Computed values

| formula | space group | system | method | remark | result |
|---|---|---|---|---|---|
| rhombohedral LaFeO3 | - | -2% uniaxial strain along [0001] | hybrid DFT (HSE06) | doubtful | calculated band-gap energy 1.80 eV |
| Zr3SnH | Pm-3m | - | DFT (PBEsol) | - | wavenumber of the lowest-lying optical phonon at the Brillouin zone centre (negative if imaginary) 148.3 1/cm |
| Ba3SrHf4O12 | Amm2 | - | HSE06+BSE | - | index of refraction at 589 nm (excitons included) 2.164 |
| In4N3P | Pm | - | r2SCAN0 | - | atomic volume 17.4 Å^3/atom |